formula  system  functional  remark  result
Ge-doped polar orthorhombic ZrO$_2$ (Pca2₁) with Ge on 6.25% of cation sites  (001) thin film under -2% epitaxial strain, equal biaxial, one Zr$_{30}$Ge$_2$O$_{64}$ SQS supercell, single-domain, Cartesian 1 along the longest lattice vector of the polar cell, 3 along +P with fluorite as the zero of polarization  PBEsol  not checked against measurements  elastic stiffness constant C$_{11}$ 390 GPa; elastic stiffness constant C$_{22}$ 374 GPa; elastic stiffness constant C$_{33}$ 398 GPa; elastic stiffness constant C$_{23}$ 144 GPa; elastic stiffness constant C$_{13}$ 125 GPa; elastic stiffness constant C$_{12}$ 174 GPa
polar orthorhombic HfO$_2$ (space group 29) with cation-site Sr at 3.12% and compensating O vacancies on 1.56% of the O sublattice  (001) thin film under -2% epitaxial strain, equal biaxial, one Hf$_{31}$SrO$_{63}$ SQS supercell, single-domain, Cartesian 1 along the longest lattice vector of the polar cell, 3 along +P with fluorite as the zero of polarization  r²SCAN+rVV10  not checked against measurements  elastic stiffness constant C$_{11}$ 455 GPa; elastic stiffness constant C$_{22}$ 393 GPa; elastic stiffness constant C$_{33}$ 416 GPa; elastic stiffness constant C$_{23}$ 145 GPa; elastic stiffness constant C$_{13}$ 142 GPa; elastic stiffness constant C$_{12}$ 196 GPa
cation-deficient wurtzite Zn$_{0.67}$Mg$_{0.33}$O with 2.08% of cation sites vacant to compensate Ce on 2.08% of cation sites  fully relaxed, single Zn$_{30}$Mg$_{16}$CeO$_{48}$ SQS, single domain  HSE06  not checked against measurements  elastic stiffness constant C$_{11}$ 193 GPa; elastic stiffness constant C$_{12}$ 104 GPa; elastic stiffness constant C$_{13}$ 91 GPa; elastic stiffness constant C$_{33}$ 190 GPa; elastic stiffness constant C$_{44}$ 43 GPa
wurtzite AlN with compensating vacancies on 4.17% of the cation sites and compensating vacancies on 4.17% of the N sites  stress-free, Al46N46 cell, single domain  PBEsol  -  elastic stiffness constant C$_{11}$ 323 GPa; elastic stiffness constant C$_{12}$ 126 GPa; elastic stiffness constant C$_{13}$ 95 GPa; elastic stiffness constant C$_{33}$ 279 GPa; elastic stiffness constant C$_{44}$ 95 GPa
wurtzite GaN with Sr on 12.5% of the cation sites and Ge on 12.5% of the cation sites  stress-free, one quasi-random Ga36Sr6Ge6N48 cell, single domain  HSE06  not checked against measurements  elastic stiffness constant C$_{11}$ 276 GPa; elastic stiffness constant C$_{12}$ 119 GPa; elastic stiffness constant C$_{13}$ 94 GPa; elastic stiffness constant C$_{33}$ 299 GPa; elastic stiffness constant C$_{44}$ 76 GPa
wurtzite Al0.75Sc0.25N with Mg on 8.33% of the cation sites and Si on 8.33% of the cation sites  stress-free, one quasi-random Al28Sc12Si4Mg4N48 cell, single domain  HSE06  not checked against measurements  elastic stiffness constant C$_{11}$ 320 GPa; elastic stiffness constant C$_{12}$ 144 GPa; elastic stiffness constant C$_{13}$ 125 GPa; elastic stiffness constant C$_{33}$ 237 GPa; elastic stiffness constant C$_{44}$ 105 GPa
wz-AlN with a cation-site Er concentration of 50%  fully relaxed, single Al$_{24}$Er$_{24}$N$_{48}$ SQS, single domain  r²SCAN+rVV10  not checked against measurements  elastic stiffness constant C$_{11}$ 219 GPa; elastic stiffness constant C$_{12}$ 133 GPa; elastic stiffness constant C$_{13}$ 121 GPa; elastic stiffness constant C$_{33}$ 175 GPa; elastic stiffness constant C$_{44}$ 80 GPa
wurtzite AlN with Zn on 16.7% of the cation sites and Si on 16.7% of the cation sites  (0001) film at -3% biaxial strain, one quasi-random Al32Zn8Si8N48 cell, single domain  r²SCAN+rVV10  not checked against measurements  elastic stiffness constant C$_{11}$ 443 GPa; elastic stiffness constant C$_{12}$ 183 GPa; elastic stiffness constant C$_{13}$ 116 GPa; elastic stiffness constant C$_{33}$ 468 GPa; elastic stiffness constant C$_{44}$ 100 GPa